Calculated properties

## TlSnS2 (P-3m1)
anisotropic Eliashberg theory in PBEsol results
superconducting critical temperature T_c (anisotropic Migdal–Eliashberg): 11.0 K

## hexagonal lead tantalum sulfide (Pb3TaS2) (P-6m2, no. 187)
anisotropic Eliashberg theory in PBEsol results
superconducting critical temperature T_c (anisotropic Migdal–Eliashberg): 6.6 K

## rhombohedral intermetallic K8Pb (R-3, no. 148)
anisotropic Eliashberg theory in PBEsol results
superconducting critical temperature T_c (anisotropic Migdal–Eliashberg): 0.0 K

## rhombohedral intermetallic Ca2ZrCu4 (R-3m, no. 166)
anisotropic Eliashberg theory in PBEsol results
superconducting critical temperature T_c (anisotropic Migdal–Eliashberg): 0.8 K

## cubic barium strontium niobium oxide (BaSrNb2O6) (Fm-3m, no. 225)
anisotropic Eliashberg theory in PBEsol results
superconducting critical temperature T_c (anisotropic Migdal–Eliashberg): 0.0 K

## SnMo6S8 Chevrel phase
anisotropic Eliashberg theory in PBEsol results
superconducting critical temperature T_c (anisotropic Migdal–Eliashberg): 9.6 K
measured: superconducting temperature = 12 K (Chevrel phase)